Calculated properties

1. In2SbTe in P4/mmm: WC near-Fermi-level density of states (DOS, window half-width ≈ 0.2 eV) 0.362 states/eV per atom, average Fermi velocity 9.343 10⁵ m/s
2. KAu$_2$P$_2$ in I4/mmm, no. 139, constrained to the KRh$_2$P$_2$ lattice: rVV10 near-Fermi-level density of states (DOS, window half-width ≈ 0.2 eV) 0.601 states/eV per atom
3. Nb$_3$Pd in Pm$\bar{3}$n, no. 223: GGA-PBEsol near-Fermi-level density of states (DOS, window half-width ≈ 0.2 eV) 1.236 states/eV per atom, G$_{VRH}$ 74.82 GPa, polycrystalline Young's modulus (Hill) 199.8 GPa, C$_{11}$ 364.4 GPa, C$_{12}$ 120.9 GPa, C$_{44}$ 53.42 GPa
4. Pd$_7$Cd in Fm$\bar{3}$m, no. 225, under uniaxial strain of -2.4% in the [110] direction: r²SCAN near-Fermi-level density of states (DOS, window half-width ≈ 0.2 eV) 1.333 states/eV per atom, energy relative to the unstrained structure 4.313 meV per atom, uniaxial tensile stress (negative in compression) -4.065 GPa
5. HfPtZn$_4$ in P6/mmm, no. 191: r²SCAN near-Fermi-level density of states (DOS, window half-width ≈ 0.2 eV) 0.249 states/eV per atom, Drude plasma energy ħω_p averaged over directions 4.790 eV, bare in-plane plasma frequency ω$_p$,ab 4.452 eV, Drude plasma frequency for light polarized along c 5.403 eV, directionally averaged resistivity–mean free path product 16.53 10⁻¹⁶ Ω m², basal-plane resistivity scaling figure of merit (ρ$_{0λ}$) 19.14 10⁻¹⁶ Ω m²
6. VSeCl in C2/m, no. 12: rVV10 near-Fermi-level density of states (DOS, window half-width ≈ 0.2 eV) 0.533 states/eV per atom, spin polarization around the Fermi energy -33.48 %, largest local spin magnetic moment μ$_{spin}$ 0.374 Bohr magnetons
7. MgRh2NiC in P4/mmm, -2.4% biaxial strain in the (110) plane, other dimensions held: r²SCAN near-Fermi-level density of states (DOS, window half-width ≈ 0.2 eV) 0.221 states/eV per atom, energy relative to the unstrained structure 22.32 meV per atom, ⟨σ$_∥$⟩ (tension positive) -12.85 GPa
8. L12 MnNi$_3$, under biaxial strain of -1.6% in the (001) plane: GGA-PBEsol near-Fermi-level density of states (DOS, window half-width ≈ 0.2 eV) 1.157 states/eV per atom, average Fermi velocity 2.348 10⁵ m/s, spin polarization around the Fermi energy 15.40 %, largest local spin magnetic moment μ$_{spin}$ 2.999 Bohr magnetons, energy relative to the unstrained structure 5.251 meV per atom, ⟨σ$_∥$⟩ (tension positive) -5.050 GPa; vs measured: unstrained MnNi3 (Pm-3m): ordered moment = 3.15 μB (for Mn, atomically ordered alloy, approximate value)
9. ScRhZn2 in I4/mmm: r2SCAN-L near-Fermi-level density of states (DOS, window half-width ≈ 0.2 eV) 0.327 states/eV per atom, average Fermi velocity 6.751 10⁵ m/s
10. β-TiBr$_3$ in P6$_3$/mcm, no. 193: r2SCAN+D3(BJ) (remark: doubtful: the k-mesh, or the interpolation on it, may be too coarse) near-Fermi-level density of states (DOS, window half-width ≈ 0.2 eV) 0.830 states/eV per atom, spin polarization around the Fermi energy 60.38 %, largest local spin magnetic moment μ$_{spin}$ 0.146 Bohr magnetons
11. ScTi$_5$ in P$\bar{6}$2m, no. 189: DFT-LDA near-Fermi-level density of states (DOS, window half-width ≈ 0.2 eV) 1.055 states/eV per atom
12. TaAu$_5$ in C2/m, no. 12, under biaxial strain of +3% in the (001) plane: r2SCAN-L near-Fermi-level density of states (DOS, window half-width ≈ 0.2 eV) 0.522 states/eV per atom, energy relative to the unstrained structure 15.06 meV per atom, ⟨σ$_∥$⟩ (tension positive) 4.336 GPa
13. ordered WGe$_{0.5}$Si$_{1.5}$ in Cm, no. 8: DFT-LDA near-Fermi-level density of states (DOS, window half-width ≈ 0.2 eV) 0.114 states/eV per atom
14. MgTi in Cmme, no. 67: r²SCAN near-Fermi-level density of states (DOS, window half-width ≈ 0.2 eV) 0.518 states/eV per atom, average Fermi velocity 3.208 10⁵ m/s, Drude plasma energy ħω_p averaged over directions 3.533 eV, directionally averaged resistivity–mean free path product 20.07 10⁻¹⁶ Ω m²
15. AgCu$_2$Cl$_4$ in I$\bar{4}$, no. 82: MS2 near-Fermi-level density of states (DOS, window half-width ≈ 0.2 eV) 1.107 states/eV per atom
16. ordered Ir$_2$Ge$_{0.5}$Si$_{0.5}$ in P4mm, no. 99: r2SCAN+rVV10 near-Fermi-level density of states (DOS, window half-width ≈ 0.2 eV) 0.979 states/eV per atom
17. Ca$_4$Cd in I4/m, no. 87: r²SCAN near-Fermi-level density of states (DOS, window half-width ≈ 0.2 eV) 0.983 states/eV per atom
18. Ag2CuSn in Pmmm: HSE (remark: doubtful: it relaxed to a cell whose proportions differ from the given one's by over 8%) near-Fermi-level density of states (DOS, window half-width ≈ 0.2 eV) 0.249 states/eV per atom, average Fermi velocity 12.98 10⁵ m/s
19. AuSb in P2$_1$/m, no. 11: MS0 near-Fermi-level density of states (DOS, window half-width ≈ 0.2 eV) 0.406 states/eV per atom, average Fermi velocity 11.05 10⁵ m/s
20. SnPb$_5$Si$_2$ in Amm2, no. 38: GGA-PBEsol near-Fermi-level density of states (DOS, window half-width ≈ 0.2 eV) 0.230 states/eV per atom
21. SrPtAl$_2$Si in I4mm, no. 107: optB88-vdW near-Fermi-level density of states (DOS, window half-width ≈ 0.2 eV) 0.375 states/eV per atom
22. Zr$_3$CoPtNiAl$_3$ in P$\bar{6}$, no. 174: HSE near-Fermi-level density of states (DOS, window half-width ≈ 0.2 eV) 0.323 states/eV per atom
23. BaSbAs in Amm2, no. 38, P = 3 GPa: HSEsol (remark: doubtful) near-Fermi-level density of states (DOS, window half-width ≈ 0.2 eV) 0.234 states/eV per atom
24. AgHg$_2$Cu$_3$ in P$\bar{3}$m1, no. 164: mTASK near-Fermi-level density of states (DOS, window half-width ≈ 0.2 eV) 0.257 states/eV per atom
25. Ti$_3$Pt$_2$Au in P4/mmm, no. 123, constrained to the Sc$_3$Pt$_2$Au lattice: WC near-Fermi-level density of states (DOS, window half-width ≈ 0.2 eV) 1.461 states/eV per atom, spin polarization around the Fermi energy 26.64 %, largest local spin magnetic moment μ$_{spin}$ 0.631 Bohr magnetons
26. Zr3Nb3Ir2 in R32: GGA-PBEsol (remark: doubtful: the average over energy may be far from the value at the Fermi level itself, and can even change the other way) near-Fermi-level density of states (DOS, window half-width ≈ 0.2 eV) 0.794 states/eV per atom
27. Cu$_5$In in P$\bar{6}$2m, no. 189: r²SCAN near-Fermi-level density of states (DOS, window half-width ≈ 0.2 eV) 0.289 states/eV per atom, Drude plasma energy ħω_p averaged over directions 8.112 eV, bare in-plane plasma frequency ω$_p$,ab 7.687 eV, Drude plasma frequency for light polarized along c 8.902 eV, directionally averaged resistivity–mean free path product 8.543 10⁻¹⁶ Ω m², basal-plane resistivity scaling figure of merit (ρ$_{0λ}$) 9.318 10⁻¹⁶ Ω m²
28. YScAuAg in P4mm, no. 99: TPSS near-Fermi-level density of states (DOS, window half-width ≈ 0.2 eV) 0.766 states/eV per atom, average Fermi velocity 4.186 10⁵ m/s
29. ZrC2 in P6/mmm, on the lattice of ZrB2: HSE near-Fermi-level density of states (DOS, window half-width ≈ 0.2 eV) 0.273 states/eV per atom, average Fermi velocity 9.383 10⁵ m/s
30. SrRu$_2$GeAs in I4mm, no. 107, under biaxial strain of +3% in the (001) plane: LDA (VWN) near-Fermi-level density of states (DOS, window half-width ≈ 0.2 eV) 0.478 states/eV per atom
31. Nb2N in P63/mmc, on the lattice of Mo2N: DFT-LDA near-Fermi-level density of states (DOS, window half-width ≈ 0.2 eV) 0.456 states/eV per atom
32. TiAl3-type Pd$_3$In in I4/mmm, no. 139, under uniaxial strain of +1.5% in the [110] direction: optB88-vdW near-Fermi-level density of states (DOS, window half-width ≈ 0.2 eV) 0.399 states/eV per atom, average Fermi velocity 6.549 10⁵ m/s, energy relative to the unstrained structure 1.095 meV per atom, uniaxial tensile stress (negative in compression) 1.293 GPa